Calculated properties

* aqueous [Ir(OH)2(H2O)4]²⁺, octahedral, doublet: ωB97M-V/SMD//B3LYP-D4 with 12 explicit outer waters mean total intrinsic atomic orbital charge on the outer waters 0.66 e
* aqueous C3H5N2⁺, singlet, protonated at ring N ×2; ligand, in any protonation state: imidazole: ωB97M-V/SMD//B3LYP-D4 with 12 explicit outer waters mean total intrinsic atomic orbital charge on the outer waters 0.16 e